DFT results

r2SCAN+SOC run on orthorhombic Ga₃Cu₄MgCa₂ (C222), Cu-site Li (site 2 of 3), 1 in 12 finished: density of states within about 0.4 eV of the Fermi energy = 0.448 states/eV per atom
DFT (PBEsol) run on cubic YbNaCs₂Cl₆ (Fm3̄m), Na-site Sr, 1 in 4 (remark: doubtful) finished: substitution energy E_sub = -3.93 eV
v2-sregTM run on tetragonal BiNi₂LaAs (P4/nmm), (100) face, 8.8 Å film (remark: doubtful: the cells may differ in a second way, such as a distortion that only some of them made, so their differences needn't come from the stated change) finished: workfunction = 3.97 eV
SCAN+rVV10 run on Y2Se2Te (Immm), (100) surface, 8.4 Å film finished: electron affinity = 3.33 eV
HISS run on monoclinic Au₃TlO₆ (C2/m), 2D slab, 1 layer finished: calculated band-gap energy = 4.11 eV
mBEEF run on monoclinic ZnHg₃CdTe₅ (Cm), neutral Te vacancy defect (site 2 of 5), 30-atom cell, from the pure elements (remark: doubtful: it includes the strain energy of another functional's geometry) finished: E_form = 1.32 eV
DFT (PBEsol) run on TiRu5Si4 (P4/mmm), (110) surface, 6.2 Å film finished: density of states within about 0.2 eV of the Fermi energy = 0.618 states/eV per atom
DFT (PBEsol) run on triclinic Ga₅Rh₃ (P1̄), Ga-site Ge (site 3 of 5), 1 in 20 finished: density of states within about 0.4 eV of the Fermi energy = 0.316 states/eV per atom